{"compound": "GaAl6P7", "space_group": "I-4m2", "method": "PBE", "volume [Å³ per atom]": 21.1}
{"compound": "FeCoB", "space_group": "Amm2", "system": "under uniaxial strain of +3% in the [100] direction, other dimensions fixed", "method": "PBE", "density of states within about 0.4 eV of the Fermi level [states/eV per atom]": 0.875, "spin polarisation near the Fermi level [%]": -39.84, "largest spin moment on one atom [μB]": 2.329, "energy relative to the unstrained cell [meV/atom]": 8.812, "uniaxial stress, positive in tension [GPa]": 10.47}